{"formula": "HfTiSi2", "sg": "Pmc21", "case": "(010) surface, 5.1 Å film", "xc": "DFT-PBEsol", "surface energy γ [J/m^2]": 2.6}
{"formula": "hcp iridium", "sg": "P6_3/mmc, no. 194", "case": "(0001) surface plane, film 11.1 angstroms in thickness", "xc": "CHGNet 0.3.0 (machine-learned potential)", "surface energy γ [J/m^2]": 1.7}
{"formula": "LiGaO2", "sg": "Pna21", "case": "(010) surface, 9.6 Å film", "xc": "SCAN", "remark": "doubtful: it includes the strain energy of another functional's geometry", "surface energy γ [J/m^2]": 1.5}
{"formula": "PbTaSe2", "sg": "P-6m2, no. 187", "case": "(11-20) surface plane, film 3.4 angstroms in thickness", "xc": "r²SCAN+rVV10", "remark": "doubtful: it includes the strain energy of another functional's geometry", "surface energy γ [J/m^2]": 1.0}